DFT results

trigonal FrAu3S2 (P-3m1); r²SCAN+rVV10; EFG tensor eigenvalue Vzz for Fr: 11.9 ×10²¹ V/m²; Fr quadrupolar asymmetry parameter ηQ: 0.00; EFG tensor eigenvalue Vzz for S: -0.78 ×10²¹ V/m²; S quadrupolar asymmetry parameter ηQ: 0.00; magnitude of the S quadrupole coupling constant: 1.30 MHz; highest nuclear quadrupole resonance frequency of sulfur: 0.651 MHz
monoclinic Ca2GeSi2 (C2/m); r2SCAN meta-GGA; EFG tensor eigenvalue Vzz for Ge: -6.39 ×10²¹ V/m²; Ge quadrupolar asymmetry parameter ηQ: 0.81; magnitude of the Ge quadrupole coupling constant: 30.3 MHz; highest nuclear quadrupole resonance frequency of germanium: 4.77 MHz
AgTe2Se (R3m); r²SCAN+rVV10; EFG tensor eigenvalue Vzz for Ag: 1.86 ×10²¹ V/m²; Ag quadrupolar asymmetry parameter ηQ: 0.00; EFG tensor eigenvalue Vzz for Se: 2.67 ×10²¹ V/m²; Se quadrupolar asymmetry parameter ηQ: 0.00
orthorhombic RbZn2AsH2 (Cmcm); r2SCAN meta-GGA; EFG tensor eigenvalue Vzz for Rb: 1.02 ×10²¹ V/m²; Rb quadrupolar asymmetry parameter ηQ: 0.01; magnitude of the Rb quadrupole coupling constant: 3.29 MHz; highest nuclear quadrupole resonance frequency of rubidium: 1.65 MHz; EFG tensor eigenvalue Vzz for Zn: -2.55 ×10²¹ V/m²; Zn quadrupolar asymmetry parameter ηQ: 0.15
monoclinic NbTe3O9 (Cc); r2SCAN meta-GGA; EFG tensor eigenvalue Vzz for Nb: -5.20 ×10²¹ V/m²; Nb quadrupolar asymmetry parameter ηQ: 0.22; magnitude of the Nb quadrupole coupling constant: 40.2 MHz; highest nuclear quadrupole resonance frequency of niobium: 6.68 MHz
Ti2FeRhSb2 (R3m); r2SCAN meta-GGA; EFG tensor eigenvalue Vzz for Fe: 0.03 ×10²¹ V/m²; EFG tensor eigenvalue Vzz for Rh: -2.72 ×10²¹ V/m²; Rh quadrupolar asymmetry parameter ηQ: 0.00
rhombohedral YAl3Ge3 (R-3); r2SCAN meta-GGA; EFG tensor eigenvalue Vzz for Y: 0.52 ×10²¹ V/m²; Y quadrupolar asymmetry parameter ηQ: 0.00; EFG tensor eigenvalue Vzz for Al: -0.38 ×10²¹ V/m²; Al quadrupolar asymmetry parameter ηQ: 0.86; magnitude of the Al quadrupole coupling constant: 1.36 MHz; highest nuclear quadrupole resonance frequency of aluminum: 0.367 MHz
orthorhombic MgFeAl6Si2O12(BO3)2 (Pmc21); r²SCAN+U; EFG tensor eigenvalue Vzz for Mg: 0.89 ×10²¹ V/m²; Mg quadrupolar asymmetry parameter ηQ: 0.57; magnitude of the Mg quadrupole coupling constant: 4.28 MHz; highest nuclear quadrupole resonance frequency of magnesium: 1.21 MHz; EFG tensor eigenvalue Vzz for Fe: 18.2 ×10²¹ V/m²; Fe quadrupolar asymmetry parameter ηQ: 0.00